Calculated properties

Si(001)-(2×1):H, reaction PH3(g) + H* → PH2* + H2(g) (exchange with a surface group; the two bonds swap partners) at a surface Ge atom next to Si, surface cell area 2.36 nm²
functional: rev-vdW-DF2//r2SCAN+rVV10
remark: not checked against measurements
surface reaction barrier from the adsorbed reactant, E<sub>act</sub>: 1.96 eV
saddle-point energy relative to the separated reactants: 1.76 eV
reverse activation energy from the adsorbed products: 2.15 eV
max(E<sub>j</sub> − E<sub>i</sub>) over all states i and later states j of the reaction path, including the desorbed state: 1.96 eV

amorphous Si3N4 with 4.3 NH2 and 4.3 NH per nm², reaction N-H* + Hf(MeCp)2Me(OMe) → N-Hf(MeCp)2(OMe)* + CH4 (Hf(MeCp)2Me(OMe) = methoxo(methyl)bis(methylcyclopentadienyl)hafnium), 1.16 nm² cell
functional: ωB97M-V//r2SCAN+rVV10
remark: r2SCAN+rVV10 missed its lab check on barriers; its edge-sharing tetrahedra may be unusually reactive; one patch of a glass that a learned potential made; the slab has a lower form
E<sub>TS</sub> − E<sub>IS</sub>, with the adsorbed state as initial state (IS): 1.14 eV
E<sub>TS</sub> − E(separated reactants): -0.03 eV

hydroxylated (101) face of α-cristobalite (SiO<sub>2</sub>) bearing 4.9 Q³ silanols per nm², etch step (*O)3SnF + HCl(g) → (*O)2SnClF···*OH (HCl adding across the Sn-O back bond; Sn in place of the reacting Si atom), 1.63 nm² supercell
functional: RPBE//r2SCAN+rVV10
remark: r2SCAN+rVV10 missed its lab check on barriers
E(TS) − E(adsorbed reactants): 0.33 eV
relative TS energy (separated reactants = 0): 0.19 eV
activation energy of the reverse reaction: 0.72 eV

bare Si(100), with buckled dimers (p(2×2)), etch step PF3(g) → F (on 1 Si) + PF2 (on 1 Si) (PF3 breaking its P-F bond), 1.18 nm² cell
functional: HSE06-D3(BJ)//r2SCAN+rVV10
remark: not checked against measurements; a higher saddle may lie on the way
E(TS) − E(adsorbed reactants): 0.70 eV
relative TS energy (separated reactants = 0): -0.29 eV

bare TiN(100), reaction RuCp2 → C10H9Ru* + H* (by C-H scission, with the H going to the surface's N; RuCp2 = bis(cyclopentadienyl)ruthenium) at a full inhibitor layer of 3-hexyne (bound by hexyne → C6H9* + ½ H2; 2.8 per nm²), 1.78 nm² cell
functional: optB88-vdW//r2SCAN+rVV10
remark: not checked against measurements; a spectator ligand has slipped on or left its metal; an unconfirmed saddle; its electronic state is in doubt
E<sub>TS</sub> − E<sub>IS</sub>, with the adsorbed state as initial state (IS): 3.39 eV

Ge(111) with a single chlorine atom chemisorbed on each first-layer germanium atom, etch step (*Ge)3GeCl + NH3(g) → (*Ge)3Ge(NH2) + HCl(g) (NH3 replacing Cl), 1.25 nm² supercell
functional: rev-vdW-DF2//r2SCAN+rVV10
remark: r2SCAN+rVV10 missed its lab check on barriers; other bonds change too
E(TS) − E(adsorbed reactants): 0.65 eV
relative TS energy (separated reactants = 0): 0.54 eV
E<sub>a</sub>,rev (from an intermediate): 0.56 eV
max(E<sub>later</sub> − E<sub>earlier</sub>) over all pairs of states on the reaction pathway, desorption included: 0.87 eV